PBEsol gives the asymmetric Σ17 (1 -5 5)/(-7 -1 1) boundary between fluorite CoSi$_{2}$ grains misoriented by 61.9° with oxygen in interstitial boundary sites (site no. 2 of 77 in order of increasing energy from a machine-learning potential, 0.99 solutes per nm²) (remark: not checked against measurements; may depend on the cell's size) an energy of segregation from the most favourable site in bulk CoSi$_{2}$ (negative if exothermic) of -1.04 eV.